First-principles data

Ga-site-doped GaSb (F-43m) with 2.7×10²⁰ Sn atoms per cm³ (1.56% of that sublattice), periodic array of neutral dopants, at the undoped r2SCAN+rVV10 lattice, no spin-orbit coupling by DFT (r2SCAN) (remark: the same calculation in HSE06 missed its lab check) -> rise of the absorption edge (undoped host with as many electrons in rigid bands) 0.456 eV, optical effective mass (undoped host with as many electrons in rigid bands) 0.153 m_e, unscreened plasma energy (undoped host with as many electrons in rigid bands) 1.58 eV
2H-CdS (P6₃mc) doped with Al at 6.25% of the Cd sites (1.2×10²¹ Al per cm³), periodic array of neutral dopants, at the undoped r2SCAN+rVV10 lattice, no spin-orbit coupling by DFT (r2SCAN) (remark: the same calculation in HSE06 missed its lab check) -> rise of the absorption edge (undoped host with as many electrons in rigid bands) 1.576 eV, optical effective mass (undoped host with as many electrons in rigid bands) 0.508 m_e, unscreened plasma energy (undoped host with as many electrons in rigid bands) 1.84 eV
P63mc phase of ZnO incorporating 1.2×10²¹ P atoms per cm³ in place of 2.78% of its Zn atoms, periodic array of neutral dopants, at the undoped r2SCAN lattice, site symmetry m, no spin-orbit coupling by LAK on r2SCAN geometries (remark: the same calculation in HSE06 missed its lab check; another form is close in energy, and other methods may prefer it) -> rise of the absorption edge (undoped host with as many electrons in rigid bands) 1.319 eV, optical effective mass (undoped host with as many electrons in rigid bands) 0.469 m_e, unscreened plasma energy (undoped host with as many electrons in rigid bands) 1.86 eV
Mg-doped GaAlAs2 (P-4m2, 1.4×10²¹ cm⁻³, 12.5% of Al sites substituted), ordered alloy, periodic array of neutral dopants, at the undoped r2SCAN lattice, no spin-orbit coupling by LAK on r2SCAN geometries (remark: the same calculation in HSE06 missed its lab check) -> rise of the absorption edge 0.220 eV, optical effective mass of the holes 0.566 m_e, unscreened plasma energy 1.83 eV
heavily doped InGaZnO4 (R3m) in which 1.4×10²¹ tantalum atoms per cm³ replace 11.1% of the zinc atoms, crystal with Ga and Zn in separate layers, periodic array of neutral dopants, at the undoped r2SCAN lattice, site symmetry m, no spin-orbit coupling by TASK on r2SCAN geometries (remark: the same calculation in HSE06 missed its lab check; another form is close in energy, and other methods may prefer it) -> rise of the absorption edge (undoped host with as many electrons in rigid bands) 1.798 eV, optical effective mass (undoped host with as many electrons in rigid bands) 0.639 m_e, unscreened plasma energy (undoped host with as many electrons in rigid bands) 2.43 eV
iodine-doped cubic ZnS (space group F-43m), 6.25% S-site substitution, 1.6×10²¹ cm⁻³, periodic array of neutral dopants, at the undoped r2SCAN lattice, no spin-orbit coupling by DFT (r2SCAN) (remark: the same calculation in HSE06 missed its lab check) -> rise of the absorption edge (undoped host with as many electrons in rigid bands) 1.323 eV, optical effective mass (undoped host with as many electrons in rigid bands) 0.505 m_e, unscreened plasma energy (undoped host with as many electrons in rigid bands) 2.09 eV